Computed values

gas-phase reaction [Al(vinyl)Cl2]2 → 2 Al(vinyl)Cl2
functional: a collision-limit estimate on ωB97M-V//PBE0-D3(BJ)
remark: not checked against measurements
log10 of an upper bound on the high-pressure rate constant in s⁻¹ (200 °C): 6.2
log10 of an upper bound on the high-pressure rate constant in s⁻¹ (300 °C): 8.5
log10 of an upper bound on the high-pressure rate constant in s⁻¹ (400 °C): 10.1

gas-phase reaction In(CH2tBu)Cl2 → InCl2 + CH2tBu
functional: a collision-limit estimate on ωB97M-V//PBE0-D3(BJ)
remark: not checked against measurements
log10 of an upper bound on the high-pressure rate constant in s⁻¹ (200 °C): -8.9
log10 of an upper bound on the high-pressure rate constant in s⁻¹ (300 °C): -3.8
log10 of an upper bound on the high-pressure rate constant in s⁻¹ (400 °C): -0.2

gas-phase reaction BHEt2 → BEt2 + H
functional: a collision-limit estimate on r2SCAN-D4//PBE0-D3(BJ)
remark: not checked against measurements
log10 of an upper bound on the high-pressure rate constant in s⁻¹ (200 °C): -28.7
log10 of an upper bound on the high-pressure rate constant in s⁻¹ (300 °C): -20.7
log10 of an upper bound on the high-pressure rate constant in s⁻¹ (400 °C): -15.1

the gas-phase reaction SnCl2(C2H4) → SnCl2 + C2H4
functional: a collision-limit estimate on r2SCAN-D4//PBE0-D3(BJ)
remark: not checked against measurements; a ligand is only loosely held
log10 of an upper bound on the high-pressure rate constant in s⁻¹ (200 °C): 12.9

gas-phase reaction Ir(nacnac)3 → Ir(nacnac)2 + nacnac, nacnac: N,N'-dimethyl-2,4-pentanediiminato
functional: a collision-limit estimate on ωB97M-V//PBE0-D3(BJ)
remark: not checked against measurements
log10 of an upper bound on the high-pressure rate constant in s⁻¹ (200 °C): -16.3
log10 of an upper bound on the high-pressure rate constant in s⁻¹ (300 °C): -9.4
log10 of an upper bound on the high-pressure rate constant in s⁻¹ (400 °C): -4.5

gas-phase reaction ZnMe(GeH3) → ZnMe + GeH3
functional: a collision-limit estimate on ωB97M(2)//PBE0-D3(BJ)
remark: not checked against measurements
log10 of an upper bound on the high-pressure rate constant in s⁻¹ (200 °C): -14.3
log10 of an upper bound on the high-pressure rate constant in s⁻¹ (300 °C): -8.8
log10 of an upper bound on the high-pressure rate constant in s⁻¹ (400 °C): -4.9

gas-phase reaction GeH2Br2 → GeH2Br + Br
functional: a collision-limit estimate on r2SCAN-D4//PBE0-D3(BJ)
remark: not checked against measurements
log10 of an upper bound on the high-pressure rate constant in s⁻¹ (200 °C): -19.3
log10 of an upper bound on the high-pressure rate constant in s⁻¹ (300 °C): -13.0
log10 of an upper bound on the high-pressure rate constant in s⁻¹ (400 °C): -8.5

gas-phase reaction SbMe2(NHMe) → SbMe2 + NHMe
functional: a collision-limit estimate on CCSD(T)//PBE0-D3(BJ)
remark: not checked against measurements
log10 of an upper bound on the high-pressure rate constant in s⁻¹ (200 °C): -8.5
log10 of an upper bound on the high-pressure rate constant in s⁻¹ (300 °C): -3.8
log10 of an upper bound on the high-pressure rate constant in s⁻¹ (400 °C): -0.5

gas-phase reaction W(NtBu)2(OH)2 → W(NtBu)2(OH) + OH
functional: a collision-limit estimate on ωB97M-V//PBE0-D3(BJ)
remark: not checked against measurements
log10 of an upper bound on the high-pressure rate constant in s⁻¹ (200 °C): -31.9
log10 of an upper bound on the high-pressure rate constant in s⁻¹ (300 °C): -23.0
log10 of an upper bound on the high-pressure rate constant in s⁻¹ (400 °C): -16.8

the gas-phase reaction SiF3(NEtMe) → SiF2(NEtMe) + F
functional: a collision-limit estimate on ωB97M-V//PBE0-D3(BJ)
remark: not checked against measurements
log10 of an upper bound on the high-pressure rate constant in s⁻¹ (200 °C): -57.3
log10 of an upper bound on the high-pressure rate constant in s⁻¹ (300 °C): -44.3
log10 of an upper bound on the high-pressure rate constant in s⁻¹ (400 °C): -35.1

gas-phase reaction ReH(CO)5 → Re(CO)5 + H
functional: a collision-limit estimate on CCSD(T)//PBE0-D3(BJ)
remark: not checked against measurements
log10 of an upper bound on the high-pressure rate constant in s⁻¹ (200 °C): -18.1
log10 of an upper bound on the high-pressure rate constant in s⁻¹ (300 °C): -12.0
log10 of an upper bound on the high-pressure rate constant in s⁻¹ (400 °C): -7.8

the gas-phase reaction Ru(Me-amd)2(CO)2 → Ru(Me-amd)2(CO) + CO, Me-amd: N,N'-dimethylacetamidinato
functional: a collision-limit estimate on PBE0-D3(BJ)
remark: not checked against measurements
log10 of an upper bound on the high-pressure rate constant in s⁻¹ (200 °C): -2.0
log10 of an upper bound on the high-pressure rate constant in s⁻¹ (300 °C): 1.6
log10 of an upper bound on the high-pressure rate constant in s⁻¹ (400 °C): 4.1

the gas-phase reaction CoCp(CO)(PEt3) → CoCp(PEt3) + CO
functional: a collision-limit estimate on r2SCAN-D4//PBE0-D3(BJ)
remark: not checked against measurements; the functionals disagree widely
log10 of an upper bound on the high-pressure rate constant in s⁻¹ (200 °C): -3.6
log10 of an upper bound on the high-pressure rate constant in s⁻¹ (300 °C): 0.4
log10 of an upper bound on the high-pressure rate constant in s⁻¹ (400 °C): 3.2

gas-phase reaction Fe(CO)4(thf) → Fe(CO)3(thf) + CO, thf: tetrahydrofuran
functional: a collision-limit estimate on PBE0-D3(BJ)
remark: not checked against measurements; a ground state's spin is unsure
log10 of an upper bound on the high-pressure rate constant in s⁻¹ (200 °C): 8.3
log10 of an upper bound on the high-pressure rate constant in s⁻¹ (300 °C): 10.3
log10 of an upper bound on the high-pressure rate constant in s⁻¹ (400 °C): 11.7

gas-phase reaction SnH3I → SnH2I + H
functional: a collision-limit estimate on r2SCAN-D4//PBE0-D3(BJ)
remark: not checked against measurements
log10 of an upper bound on the high-pressure rate constant in s⁻¹ (200 °C): -15.0
log10 of an upper bound on the high-pressure rate constant in s⁻¹ (300 °C): -9.4
log10 of an upper bound on the high-pressure rate constant in s⁻¹ (400 °C): -5.5

the gas-phase reaction [Cd(OMe)2]2 → 2 Cd(OMe)2
functional: a collision-limit estimate on ωB97M(2)//PBE0-D3(BJ)
remark: not checked against measurements
log10 of an upper bound on the high-pressure rate constant in s⁻¹ (200 °C): 1.0
log10 of an upper bound on the high-pressure rate constant in s⁻¹ (300 °C): 4.0
log10 of an upper bound on the high-pressure rate constant in s⁻¹ (400 °C): 6.2

gas-phase reaction Y(iPr)Cl2 → YCl2 + iPr
functional: a collision-limit estimate on r2SCAN-D4//PBE0-D3(BJ)
remark: not checked against measurements
log10 of an upper bound on the high-pressure rate constant in s⁻¹ (200 °C): -6.8
log10 of an upper bound on the high-pressure rate constant in s⁻¹ (300 °C): -2.2
log10 of an upper bound on the high-pressure rate constant in s⁻¹ (400 °C): 1.0

the gas-phase reaction ZrMe2 → ZrMe + Me
functional: a collision-limit estimate on r2SCAN-D4//PBE0-D3(BJ)
remark: not checked against measurements; a ground state's spin is unsure
log10 of an upper bound on the high-pressure rate constant in s⁻¹ (200 °C): -14.3
log10 of an upper bound on the high-pressure rate constant in s⁻¹ (300 °C): -8.8
log10 of an upper bound on the high-pressure rate constant in s⁻¹ (400 °C): -5.0

gas-phase reaction Ga(GeH3)Cl2 → GaCl2 + GeH3
functional: a collision-limit estimate on CCSD(T)//PBE0-D3(BJ)
remark: not checked against measurements
log10 of an upper bound on the high-pressure rate constant in s⁻¹ (200 °C): -13.7
log10 of an upper bound on the high-pressure rate constant in s⁻¹ (300 °C): -8.2
log10 of an upper bound on the high-pressure rate constant in s⁻¹ (400 °C): -4.4

gas-phase reaction AsH2(SMe) → AsH2 + SMe
functional: a collision-limit estimate on CCSD(T)//PBE0-D3(BJ)
remark: not checked against measurements
log10 of an upper bound on the high-pressure rate constant in s⁻¹ (200 °C): -8.1
log10 of an upper bound on the high-pressure rate constant in s⁻¹ (300 °C): -3.5
log10 of an upper bound on the high-pressure rate constant in s⁻¹ (400 °C): -0.4

the gas-phase reaction Cr(CO)5(py) → Cr(CO)5 + pyridine, py: pyridine
functional: a collision-limit estimate on CCSD(T)//PBE0-D3(BJ)
remark: not checked against measurements
log10 of an upper bound on the high-pressure rate constant in s⁻¹ (200 °C): 2.4
log10 of an upper bound on the high-pressure rate constant in s⁻¹ (300 °C): 5.4
log10 of an upper bound on the high-pressure rate constant in s⁻¹ (400 °C): 7.4

gas-phase reaction As(SiH3)Cl2 → AsCl2 + SiH3
functional: a collision-limit estimate on ωB97M(2)//PBE0-D3(BJ)
remark: not checked against measurements
log10 of an upper bound on the high-pressure rate constant in s⁻¹ (200 °C): -8.5
log10 of an upper bound on the high-pressure rate constant in s⁻¹ (300 °C): -3.9
log10 of an upper bound on the high-pressure rate constant in s⁻¹ (400 °C): -0.7

the gas-phase reaction AlMe2(tBu) → AlMe2 + tBu
functional: a collision-limit estimate on r2SCAN-D4//PBE0-D3(BJ)
remark: not checked against measurements
log10 of an upper bound on the high-pressure rate constant in s⁻¹ (200 °C): -9.0
log10 of an upper bound on the high-pressure rate constant in s⁻¹ (300 °C): -4.1
log10 of an upper bound on the high-pressure rate constant in s⁻¹ (400 °C): -0.7

the gas-phase reaction ReBr6 → ReBr5 + Br
functional: a collision-limit estimate on r2SCAN-D4//PBE0-D3(BJ)
remark: not checked against measurements; spin-orbit coupling is treated only roughly
log10 of an upper bound on the high-pressure rate constant in s⁻¹ (200 °C): 6.1
log10 of an upper bound on the high-pressure rate constant in s⁻¹ (300 °C): 7.9
log10 of an upper bound on the high-pressure rate constant in s⁻¹ (400 °C): 9.3